{"formula": "Co₃PdH", "sg": "Pm3̄m", "xc": "r²SCAN", "maximum magnetic moment on an individual atom [Bohr magnetons]": 1.79, "μ_0M_s [T]": 1.32, "magnitude of the spin polarisation P at the Fermi energy [%]": 59, "min(E_non-FM) − EFM [meV per magnetic atom]": 122}
{"formula": "RbGdF₄", "sg": "P6̄", "xc": "PBE", "maximum magnetic moment on an individual atom [Bohr magnetons]": 6.85, "μ_0M_s [T]": 0.86, "min(E_non-FM) − EFM [meV per magnetic atom]": 0.0}
{"formula": "LaCo₃Ni₂", "sg": "P6/mmm", "xc": "r²SCAN+rVV10", "remark": "the magnetic order is undecided", "maximum magnetic moment on an individual atom [Bohr magnetons]": 1.79, "μ_0M_s [T]": 0.70, "magnitude of the spin polarisation P at the Fermi energy [%]": 67, "min(E_non-FM) − EFM [meV per magnetic atom]": 1}
{"formula": "BaCrCoP₂", "sg": "I4̄m2", "xc": "r²SCAN", "remark": "the magnetic order is undecided", "maximum magnetic moment on an individual atom [Bohr magnetons]": 2.39, "μ_0M_s [T]": 0.13, "magnitude of the spin polarisation P at the Fermi energy [%]": 46}
{"formula": "LaFe₄B₄", "sg": "P4₂/n", "xc": "r²SCAN", "maximum magnetic moment on an individual atom [Bohr magnetons]": 1.72, "μ_0M_s [T]": 0.00, "magnitude of the spin polarisation P at the Fermi energy [%]": 0.0, "min(E_non-FM) − EFM [meV per magnetic atom]": -57}
{"formula": "MnPTe₃", "sg": "R3̄", "xc": "r²SCAN+rVV10", "maximum magnetic moment on an individual atom [Bohr magnetons]": 4.38, "μ_0M_s [T]": 0.00, "min(E_non-FM) − EFM [meV per magnetic atom]": -41}
{"formula": "FeRh₂Se₄", "sg": "C2/m", "xc": "r²SCAN", "maximum magnetic moment on an individual atom [Bohr magnetons]": 3.25, "μ_0M_s [T]": 0.00, "min(E_non-FM) − EFM [meV per magnetic atom]": -52}
{"formula": "MnF₃", "sg": "R3̄c", "xc": "r²SCAN", "maximum magnetic moment on an individual atom [Bohr magnetons]": 3.36, "μ_0M_s [T]": 0.86, "magnitude of the spin polarisation P at the Fermi energy [%]": 100, "measured": "MnF3 (monoclinic, C2/c): ordered moment = 4 μB (for Mn, neutron diffraction)"}